CsRbPdSi2 [P3m1] was studied in vdW-DF-C09, where its orientationally averaged effective hole mass (harmonic average) equals 0.697 m₀, its Hill-averaged shear modulus GH equals 7.18 GPa, its polycrystalline Young's modulus (Hill) equals 19.38 GPa, its C11 equals 20.83 GPa and its C12 equals 15.06 GPa.